First-principles data

We ran DFT-PBEsol on H diffusion along the Σ7 (0001) twist grain boundary in hcp Ru (remark: the same calculation in r2SCAN missed its lab check) and found that its interstitial H migration energy along [31̄2̄0] is 0.69 eV and its interstitial H migration energy along [1̄54̄0] is 0.69 eV.

When H diffusion along the Σ3 (110) twist grain boundary in bcc Mo is calculated with DFT-PBEsol (remark: the same calculation in r2SCAN missed its lab check), the interstitial H migration energy along [11̄2] is 0.47 eV and the interstitial H migration energy along [11̄1̄] is 0.47 eV.